Computed values

compound & case & functional & remark & result \\
\hline
an extra Rh atom in amorphous Ru72B28 & relaxed from the largest voids, mean over sites & RPBE on r²SCAN geometries & not checked against measurements; a learned potential made the glass; other atoms move most in some hops & solution energy at the saddle point of the lowest-barrier hop, relative to bulk Rh 2.18 eV \\
additional copper atom in the amorphous Ni50Ta50 matrix & relaxed from the largest voids, site-averaged & RPBE on r²SCAN geometries & not checked against measurements; a learned potential made the glass; other atoms move most in some hops & solution energy at the saddle point of the lowest-barrier hop, relative to bulk Cu 2.11 eV \\
additional ruthenium atom in the amorphous Cu50Zr50 matrix & relaxed from the largest voids, site-averaged & PBEsol on r²SCAN geometries & not checked against measurements; a learned potential made the glass; some hops end in hardly any well & solution energy at the saddle point of the lowest-barrier hop, relative to bulk Ru 0.15 eV \\
additional titanium atom in the amorphous Ru70Ta30 matrix & relaxed from the largest voids, site-averaged & r2SCAN & not checked against measurements; a learned potential made the glass; some hops end in hardly any well & solution energy at the saddle point of the lowest-barrier hop, relative to bulk Ti 0.81 eV \\
an extra Ru atom in amorphous Pd80Si20 & relaxed from the largest voids, mean over sites & r2SCAN & not checked against measurements; a learned potential made the glass; other atoms move most in some hops; the electronic state varies in some hops & solution energy at the saddle point of the lowest-barrier hop, relative to bulk Ru 2.60 eV \\
additional ruthenium atom in the amorphous Ru70Ta30 matrix & relaxed from the largest voids, site-averaged & PBEsol on r²SCAN geometries & not checked against measurements; a learned potential made the glass; other atoms move most in some hops & solution energy at the saddle point of the lowest-barrier hop, relative to bulk Ru 1.92 eV \\
additional rhodium atom in the amorphous Cu50Zr50 matrix & relaxed from the largest voids, site-averaged & RPBE on r²SCAN geometries & not checked against measurements; a learned potential made the glass; other atoms move most in some hops & solution energy at the saddle point of the lowest-barrier hop, relative to bulk Rh -0.38 eV \\